a-InGaZnO4 at a low density of 5.53 g/cm³, O atom (neighbours Ga at 1.81 Å (which has 4 O), Zn at 1.95 Å (5 O), In at 2.16 Å (5 O); 3.08 Å from the defect) at an O vacancy holding one H (charge +1; as H on metal; the missing O was bonded to 2 In, 1 Ga and 1 Zn; nearest metals Ga at 1.8 Å, In at 2.2 Å, In at 2.6 Å, Zn at 3.6 Å and Zn at 3.7 Å); r²SCAN (remark: such values missed their lab check; a learned potential made the glass; includes a lasting rearrangement of the glass); nuclear quadrupole coupling constant C_Q of ¹⁷O 5.19 MHz; asymmetry η_Q of the quadrupole coupling tensor 0.78